Simulation summary

1. La(SeO₄)F [C2/m]: r²SCAN shifted to the HSE06 gap refractive index at 589 nm (along b) 1.64, refractive index at 589 nm (perpendicular to the ab plane) 1.69, refractive index at 589 nm (along a) 1.69
2. SrCd(SeO₃)₂ [P2₁/c]: r²SCAN shifted to the HSE06 gap refractive index at 589 nm (along b) 1.81, refractive index at 589 nm (nearly perpendicular to the ab plane) 1.81, refractive index at 589 nm (at 7° from a) 1.83
3. Rb2NiPd2S4 [Fmmm]: r²SCAN shifted to the HSE06 gap refractive index at 589 nm (along a) 2.84, refractive index at 589 nm (along b) 2.72, refractive index at 589 nm (along c) 2.80
4. Na₂PdO₂ [Cmc2₁]: r²SCAN shifted to the HSE06 gap refractive index at 589 nm (along a) 2.20, refractive index at 589 nm (along b) 2.03, refractive index at 589 nm (along c) 1.96
5. MgN₂Cl₂ [C2/m]: r²SCAN+rVV10 shifted to the HSE06 gap refractive index at 589 nm (at 45° from a) 1.56, refractive index at 589 nm (along b) 1.57, refractive index at 589 nm (at 39° from c) 1.65
6. RbSrSbCl₆ [P312]: r²SCAN shifted to the HSE06 gap + SOC refractive index at 589 nm (across c) 1.86, refractive index at 589 nm (along c) 1.83
7. Rb2Li2ThO4 [C2/m]: r²SCAN shifted to the HSE06 gap refractive index at 589 nm (nearly perpendicular to the ab plane) 1.78, refractive index at 589 nm (at 8° from a) 1.81, refractive index at 589 nm (along b) 1.83
8. CaMgCoF₆ [P3̄1c]: r²SCAN+U shifted to the HSE06 gap refractive index at 589 nm (across c) 1.45, refractive index at 589 nm (along c) 1.44
9. Rb₂MnTiS₄ [Fddd]: r²SCAN+rVV10 shifted to the HSE06 gap refractive index at 589 nm (along a) 2.34, refractive index at 589 nm (along b) 2.11, refractive index at 589 nm (along c) 2.09
10. Hg₃MnS₂F₆ [P3̄m1]: r²SCAN+U+rVV10 shifted to the HSE06 gap refractive index at 589 nm (across c) 2.16, refractive index at 589 nm (along c) 1.93
11. Cs2GeS4 [C2/m]: r²SCAN+rVV10 shifted to the HSE06 gap refractive index at 589 nm (along b) 1.98, refractive index at 589 nm (at 14° from c) 2.04, refractive index at 589 nm (at 18° from a) 2.23
12. C2Cl6 [Pnma]: r²SCAN+rVV10 shifted to the HSE06 gap refractive index at 589 nm (along a) 1.82, refractive index at 589 nm (along b) 1.83, refractive index at 589 nm (along c) 1.70
13. C10H12Cl2CuO6 [C2/c]: r²SCAN+rVV10 shifted to the HSE06 gap refractive index at 589 nm (at 17° from a) 1.66, refractive index at 589 nm (at 36° from c) 1.81, refractive index at 589 nm (along b) 2.40
14. Na₄BiSc₃S₈ [R3̄m]: r²SCAN shifted to the HSE06 gap refractive index at 589 nm (across c) 2.71, refractive index at 589 nm (along c) 2.41
15. CsH3F4 [R-3c]: r²SCAN shifted to the HSE06 gap refractive index at 589 nm (across c) 1.37, refractive index at 589 nm (along c) 1.34
16. RbAgNpS₃ [Cmcm]: r²SCAN+rVV10 shifted to the HSE06 gap refractive index at 589 nm (along a) 3.06, refractive index at 589 nm (along b) 2.33, refractive index at 589 nm (along c) 3.02